Computed values

Ba2YCu2CoO7 in Pmmm, No. 47 by r²SCAN+U => net spin moment 0.00 μB per atom
LaNiZn2Ga in P4/mmm by r2SCAN => mean La Bader volume 24.2 Å3, mean Ni Bader volume 14.7 Å3, mean Zn Bader volume 18.3 Å3, mean Ga Bader volume 20.4 Å3
NaHgReO4 in Cmcm, No. 63 by r²SCAN+SOC => valence-band spin splitting Δ_v 0.00 meV, linear spin-splitting coefficient for holes 0.00 eV Å, conduction-band spin splitting 0.00 meV, spin-splitting coefficient α_CB 0.00 eV Å
CaLaNi4Ge2 in P-6m2, No. 187 by r2SCAN => number of 4s electrons per germanium atom in filled states 1.5, normalized first moment of the occupied Ge 4s projected density of states about E_F -9.50 eV, number of 4p electrons per germanium atom in filled states 3.4, normalized first moment of the occupied Ge 4p projected density of states about E_F -3.50 eV
Na2ZnSi3O8 in P21, No. 4 by r2SCAN => band gap pressure coefficient 62.3 meV/GPa, calculated volume deformation potential of the band gap a_V -3.13 eV, calculated change in the smallest direct energy gap per unit volumetric strain -3.13 eV, modulus of hydrostatic compression 50.2 GPa
Ag3BiO4 in P-43n, No. 218 by r2SCAN => number of 2p electrons per oxygen atom in filled states 5.0, normalized first moment of the occupied O 2p projected density of states about E_F -3.87 eV
Tl2Ca3Br8 in C2/m, No. 12 by r²SCAN+rVV10 => electron mass 24° off the ab-plane normal 0.55 m_e, electron effective mass along b 0.61 m_e, m_e* at 3° from [10−1] 1.4 m_e
PbSb2O6-type CaSb2O6 in P-31m by HSE06 => calculated bandgap 4.78 eV; vs measured: band gap = 3.6 eV (layered structure)
Sr2InBi5 in I4/mmm, No. 139 by r²SCAN+rVV10 => reflectivity at 450 nm 70 %, reflectivity at 550 nm 74 %, reflectivity at 633 nm 77 %, reflectivity at 650 nm 78 %
LaMgGa2 in Pnma, No. 62 by r2SCAN => La 5d partial density of states at the Fermi level per eV per La atom 0.81, La 4f partial density of states at the Fermi level per eV per La atom 0.072, Ga 4s partial density of states at the Fermi level per eV per Ga atom 0.020, Ga 4p partial density of states at the Fermi level per eV per Ga atom 0.33
Ce2CuMnS5 in Cmc21, No. 36 by r2SCAN => J_s 0.39 T, P(E_F) 97 %
CaMg14CoO16 in Pmmm, No. 47 by r²SCAN+U => band gap pressure coefficient -7.7 meV/GPa, calculated volume deformation potential of the band gap a_V 1.25 eV, logarithmic derivative of the magnetic moment with respect to volume 0.03, modulus of hydrostatic compression 163 GPa
La2NiAuN in P4/mmm, No. 123 by r2SCAN => mean La Bader volume 21.4 Å3, mean Ni Bader volume 16.4 Å3, mean Au Bader volume 30.5 Å3, mean N Bader volume 12.5 Å3
CoNiRh in P21/m, No. 11 by r2SCAN => absolute value of the nuclear quadrupole coupling constant of nickel 4.70 MHz, highest-frequency Ni NQR line 2.52 MHz, EFG V_zz (Rh) 1.93 ×10²¹ V/m², asymmetry parameter of the electric field gradient at Rh 0.34
SrPd2ZnGa in I-4m2 by r2SCAN => ρ × λ (worst axis) 22.9 ×10⁻¹⁶ Ω m²
CaRhSbO6 in P-31c, No. 163 by r2SCAN => elastic constant C11 233 GPa, elastic constant C12 132 GPa, elastic constant C13 67.6 GPa, elastic constant C33 109 GPa, elastic constant C44 44.1 GPa, elastic constant C15 20.7 GPa